crystal, symmetry, case, functional, result
Cd₈S₅Te₃, Cm, "N-on-S substitution (site 5 of 5), 1 of 10 replaced", GGA-PBEsol, substitution energy 3.30 eV
BaLaPd2Ga2, -, "(11-20) film, about 9 Å thick, with Sn for the outermost Ga", WC, work function 3.08 eV
RaBiO₂I, C2/c, "S-on-O substitution, 1 of 12 replaced", HSE, calculated widest gap near the Fermi level 3.761 eV; calculated gap between filled and empty levels 3.761 eV
Cr₂FeGaN, P4/mmm, "neutral Cr on the Fe site, supercell size: 30 atoms", HSEsol, net spin moment of the cell 51.62 μB; largest spin moment on one atom 3.033 μB
CsRbV₂N₄, F4̄3m, -, BEEF-vdW, energy of formation -0.76 eV/atom
HfRh₆Ga, P4/mmm, "neutral Rh on the Hf site, supercell size: 32 atoms, reference: pure elements", r²SCAN, defect formation energy 3.27 eV
Sc5Ru4In, P4/mmm, "(101) surface, 6.3 Å film", HISS, calculated band gap 0.00 eV
lithium niobate-type MgTiO₃, -, -, GGA-PBEsol, mean electron mass 1.81 m_e